{"compound": "Si replacing one Sn atom in isolated 1L puckered SnSe", "method": "rev-vdW-DF2", "remark": "an unsure charge correction; such values missed their lab check", "E(+2/0) - E_VBM [eV]": 0.00, "E_CBM - E(+2/0) [eV]": 1.02, "(+2/0) transition level referenced to vacuum [eV]": -4.54}
{"compound": "HfZrO4", "space_group": "Pc", "system": "Ta on Hf's site next to Y on Zr's site, an ordered alloy, in its lowest form at each charge", "method": "r2SCAN meta-GGA", "remark": "not checked against measurements", "E(0/-1) - E_VBM [eV]": 4.05, "linear pressure coefficient of ε(0/-1) − E_VBM [meV/GPa]": 13, "pressure coefficient of the (0/-1) transition level relative to the conduction band, as depth below the CBM [meV/GPa]": 0}